Simulation summary

Zr3NbFe2 (P4/mmm, #123), lattice parameters set to Ti3NbFe2 values | DFT (r2SCAN) | calculated electronic band gap: 0.0 eV
W2CrMn (Fm-3m, #225) | hybrid DFT (HSE06) | calculated electronic band gap: 0.0 eV
RbKSrCr2O8 (R3m, #160), +1.5% biaxial strain parallel to (0001) | hybrid DFT (HSE06) | calculated electronic band gap: 4.5 eV
RbICl2 (P63/mmc) | HSE12 | calculated electronic band gap: 3.9 eV
Zr3TaSe8 (C2/m, #12) | rVV10 | calculated electronic band gap: 0.0 eV
ScTaCoSi2 (C2/m, #12) | BEEF-vdW | calculated electronic band gap: 0.0 eV
GaIn4As2Sb3 (I-4m2), +2% uniaxial strain along [100] | DFT (r2SCAN) | calculated electronic band gap: 0.0 eV
PbZn7O8 (P3m1, #156) | hybrid DFT (HSE06) | calculated electronic band gap: 2.4 eV
LiOsBi2O6 (R3, #146) | hybrid DFT (HSE06) | calculated electronic band gap: 1.6 eV
magnesium metastannate (P4mm, #99) | PBE0 | calculated electronic band gap: 3.5 eV [observed: MgSnO3 (phase not stated): optical gap = 3.38 eV (film, direct allowed, spray-deposited from 1:1 Mg:Sn solution, annealed at 500 C, Tauc plot)]
Pb6S3SeTe2 (Cm) | hybrid DFT (HSE06) | calculated electronic band gap: 1.1 eV
TiZr6Bi (R-3, #148) | hybrid DFT (HSE06) | calculated electronic band gap: 0.0 eV
vanadium disulfide (P42/mnm, #136), strained +1.12% in shear between [001] and [110] | DFT (LDA) | calculated electronic band gap: 0.0 eV
rock-salt CdS (Fm-3m), -4.5% biaxial strain in the (110) plane, other dimensions held | hybrid DFT (HSE06) | calculated electronic band gap: 1.0 eV [observed: unstrained CdS (hexagonal (greenockite)): band gap = 2.42 eV (direct)]
Ti2CSb (P63/mmc) | HISS | calculated electronic band gap: 0.0 eV
ordered Hf0.75Zr0.25O2 (Amm2, #38), +2% biaxial strain parallel to (001) | DFT-PBEsol | calculated electronic band gap: 4.0 eV
MoZrSeTe3 (P3m1, #156), strained +2.25% in shear between [11-20] and [0001] | hybrid DFT (HSE06) | calculated electronic band gap: 0.0 eV
AlMo (C2/m) | HSEsol | calculated electronic band gap: 0.0 eV
Ti5Fe3 (Cmmm, #65) | hybrid DFT (HSE06) | calculated electronic band gap: 0.0 eV
Ba8LaYC10 (P4) | DFT-PBEsol | calculated electronic band gap: 0.0 eV
argon (Fm-3m, #225), under 2 GPa pressure | HSE06+D3 | calculated electronic band gap: 10.6 eV [observed: Ar (solid) at ambient pressure: band gap = 14.15 eV (20 K, from exciton series limit, vacuum ultraviolet reflectance)]
C6H4BrNO (P21, #4) | HSE06+D3 (remark: doubtful: it relaxed to a cell whose proportions differ from the given one's by over 8%) | calculated electronic band gap: 2.6 eV
Cs2TlAlCl6 (Fm-3m, #225), -0.75% biaxial strain parallel to (111) | hybrid DFT (HSE06) | calculated electronic band gap: 4.8 eV
lithium tin trichloride (P1, #1) | DD-r²SCANH | calculated electronic band gap: 5.1 eV
SrTi2HfO6 (P4/mmm, #123), under 4 GPa pressure | DFT (r2SCAN) | calculated electronic band gap: 0.0 eV
ordered PtSn0.5Ge0.5Se (P21, #4) | DFT (r2SCAN) | calculated electronic band gap: 0.4 eV
indium monosulfide (P63/mmc, #194) | DFT (LDA) | calculated electronic band gap: 0.7 eV [observed: InS (orthorhombic, Pnnm): band gap = 1.9 eV]
CoNi2Pd3 (R32, #155) | DFT (r2SCAN) | calculated electronic band gap: 0.0 eV
sodium lanthanum titanate (P4/mmm, #123) | mBJ | calculated electronic band gap: 3.1 eV
AgInAl5 (P4/mmm, #123) | DFT-PBEsol | calculated electronic band gap: 0.0 eV
Hf2OF5 (Immm) | BEEF-vdW | calculated electronic band gap: 0.0 eV
Mn2Al3Ga3 (C222), +2.4% biaxial strain in the (001) plane, other dimensions held | PBEsol+DMFT | calculated electronic band gap: 0.0 eV